Simulation summary

Within r²SCAN, Al4PtIrBa2 [Amm2] is found to have a calculated VBM–CBM gap of 0.00 eV. Within HSE06, SnPtPdBa [R3m] is found to have a calculated VBM–CBM gap of 0.00 eV. Within HSE06, Nb2EuBa3O9 [P-3m1] is found to have a calculated VBM–CBM gap of 0.44 eV. RuAgF6 [R-3] was studied in HSE06, where its calculated VBM–CBM gap equals 2.01 eV. Within r²SCAN, Ga2InLa5 [I4/mcm] is found to have a calculated VBM–CBM gap of 0.00 eV. Within HSE06, Pu2AgRbCl8 [P2/m] is found to have a calculated VBM–CBM gap of 3.42 eV. Within r²SCAN+rVV10, MoNbS4 [Pm] is found to have a calculated VBM–CBM gap of 0.13 eV. Ba2V(BO3)2 [C2/m] was studied in HSE06, where its calculated VBM–CBM gap equals 3.72 eV. InZn2NaTe4 [I-42m] was studied in HSE06, where its calculated VBM–CBM gap equals 1.92 eV. Within HSE06, SnMgP2O7 [P-1] is found to have a calculated VBM–CBM gap of 4.81 eV. Within HSE06, WO5P [Fddd] is found to have a calculated VBM–CBM gap of 0.83 eV. Within HSE06, CrInCuS4 [Imma] is found to have a calculated VBM–CBM gap of 0.00 eV. Within HSE06, EuPdSi [P213] is found to have a calculated VBM–CBM gap of 0.00 eV. Within HSE06, Tc3Rb2Se6 [C2/c] is found to have a calculated VBM–CBM gap of 1.53 eV. CsIBr4 [C2/c] was studied in HSE06, where its calculated VBM–CBM gap equals 2.88 eV. Within HSE06, Cs3KCu2Cl6 [P-3m1] is found to have a calculated VBM–CBM gap of 3.71 eV.